DFT results

r²SCAN run on tetragonal Ni3BeZn2 (P4/mmm, #123) finished: line resistivity at 8 nm linewidth and 300 K (square cross-section, r2SCAN with any spin-orbit coupling correction) = 18.4 micro-ohm cm, Drude momentum relaxation time of electrons at 300 K in r2SCAN, with any spin-orbit coupling correction included = 28.0 fs, phonon-limited electrical resistivity at 77 K from the Ziman formula = 0.65 micro-ohm cm, r²SCAN intraband plasma frequency with spin-orbit coupling correction, if any = 5.85 eV, r2SCAN phonon-limited temperature coefficient of resistivity α at 300 K with any correction for spin-orbit coupling = 0.385 % per K, resistivity anisotropy ρ_max/ρ_min (r2SCAN, with any spin-orbit correction) = 1.30